DFT results

* W(N3)6 in P-3: r²SCAN+rVV10 net moment 0.0 μB/atom